the reaction Ni(tmeda)Cl2(g) → Ni(s) + tmeda(g) + Cl2(g) (tmeda: tetramethylethylenediamine) was studied in ωB97M-V with measured sublimation enthalpies (remark: this method missed its lab check), where its reaction enthalpy at 298 K equals 3.09 eV.
the reaction Al(CH3CH(CH2)CH3)3* → Al(CH3CH(CH2)CH3)2* + CH3CH(CH2)CH3* on Al-terminated RuAl(100) precovered with 6.2 CO per nm² (1.61 nm² cell) was studied in harmonic transition-state theory on r2SCAN+rVV10//rev-vdW-DF2 (remark: the same calculation in rev-vdW-DF2 missed its lab check on clean surfaces' barriers; the layer rearranges into a higher form than its reference, and a lower one may exist; an adsorbed state may be short-lived; the barrier may be far too high, as the path may not begin at the reactant's lowest pose; only an estimate, as no saddle converged; may be too fast, as any rise to the separated fragments isn't counted), where its log10 of the forward rate constant in s⁻¹ (200 °C) equals -1.7, its log10 of the forward rate constant in s⁻¹ (300 °C) equals 0.9 and its log10 of the forward rate constant in s⁻¹ (400 °C) equals 2.7.